DFT results

crystal, symmetry, case, functional, remark, result
the gas-phase reaction Mo(SiH3)F5 → MoF5 + SiH3, -, -, a collision-limit estimate on PBE0-D3(BJ), not checked against measurements, log10 of the upper limit to the high-pressure-limit rate constant (s⁻¹) at 200 °C 8.8; log10 of the upper limit to the high-pressure-limit rate constant (s⁻¹) at 300 °C 10.5; log10 of the upper limit to the high-pressure-limit rate constant (s⁻¹) at 400 °C 11.7
short-circuited TaC(111)/ZrO₂(001)/TaC(111) capacitor with a polar Pca2_1 film and Ta-terminated electrodes, -, "8-cation-layer film, NaCl-type TaC coherently strained to it, single domain, atomically abrupt interfaces, cubic fluorite as the polarization reference", LDA on r2SCAN+rVV10 geometries, not checked against measurements, out-of-plane electric field in the film (negative when opposite to the polarization) 3.0 MV/cm
a-Al₂O₃ (7.2 OH/nm²), -, "reaction Mo(CO)6 → Mo(CO)5* + CO at a full inhibitor layer of bis(dimethylamino)dimethylsilane (bound by SiMe2(NMe2)2 + H* → SiC4H12N* + C2H7N; 1.8 per nm²), less one molecule per cell,, in-plane cell area 1.11 nm², pressure of the gas 10 Pa", transition-state theory on optB88-vdW//r2SCAN+rVV10, not checked against measurements; an unconfirmed saddle; one patch of a glass that a learned potential made; the slab has a lower form; with estimated vibrations, "log10 of the net rate per site in s⁻¹ at 150 °C, for this reaction in the absence of competing ones -3.3; log10 of the net rate per site in s⁻¹ at 250 °C, for this reaction in the absence of competing ones -2.8; log10 of the net rate per site in s⁻¹ at 350 °C, for this reaction in the absence of competing ones -2.4"
anatase TiO2, I41/amd, "Fe on Ti's site, charge -1, spin 5/2, about D2d symmetry, nucleus: Ti with 6 O at 1.90 to 2.00 Å, 3.03 Å from the atom with the most spin, mean of 4 alike", DD-PBE0 on HSE06 geometries, -, site spin magnetisation (Voronoi-cell integration) 0.006 electrons